Computed values

Pt9SnZr2 (P4/mmm) | DFT (r2SCAN) | plasma frequency: 1.64 eV | rms Fermi velocity: 2.87 ×10⁵ m/s | resistivity times mean free path: 59.7 ×10⁻¹⁶ Ω m² | lowest plasma frequency: 1.36 eV | highest plasma frequency: 1.77 eV | resistivity times mean free path along best axis: 51.8 ×10⁻¹⁶ Ω m²
GaGe3Sr2 (Cm) | DFT (r2SCAN) | unscreened plasma energy of free electrons: 3.20 eV | least unscreened plasma energy over polarisations: 2.75 eV | lowest plasmon: 13.50 eV | interband onset: 0.33 eV | sunlight absorbed by an opaque piece: 59 % | daylight through a 10 nm film: 30 %
Pb3VBr8 (R-3m) | r²SCAN+U+rVV10 | mean electron effective mass: 0.75 electron masses
Cu2Ni5Sb (I4/mmm) | DFT (r2SCAN) | plasma frequency: 3.80 eV | rms Fermi velocity: 3.07 ×10⁵ m/s | resistivity times mean free path: 11.6 ×10⁻¹⁶ Ω m² | lowest plasma frequency: 3.65 eV | highest plasma frequency: 4.09 eV | resistivity times mean free path along best axis: 9.95 ×10⁻¹⁶ Ω m²
AsLaPdRhSn (P4/nmm) | DFT (r2SCAN) | nearest neighbours (Rh–As): 2.48 Å | nearest neighbours (Rh–Sn): 2.65 Å | nearest neighbours (Pd–Sn): 2.67 Å | nearest neighbours (La–As): 3.22 Å
Sr2Ca2MnFe3O12 (Pm) | r²SCAN+U | states at the Fermi level: 0.11 per eV per atom
Co2Rh5Ir2 (C2/m) | DFT (r2SCAN) | states at the Fermi level per eV per atom of its element (Co 3d): 1.06 | states at the Fermi level per eV per atom of its element (Rh 4d): 1.00 | states at the Fermi level per eV per atom of its element (Ir 5d): 0.94
CuGa2PdSc4 (R-3m) | DFT (r2SCAN) | resistivity times mean free path along worst axis: 19.9 ×10⁻¹⁶ Ω m²